Calculated properties

formula  space group  method  result  lab value
RbPuO4  P4/mmm  r²SCAN  ρ 6.01 g/cm³; cohesive energy of the solid 4.91 eV per atom  -
perovskite KNiF3  Pm-3m  r²SCAN  ρ 3.99 g/cm³; E_compound − E_competing phases -24 meV/atom; cohesive energy of the solid 4.27 eV per atom  density = 3.978 g/cm³ (perovskite, 298 K, X-ray density, X-ray powder diffraction)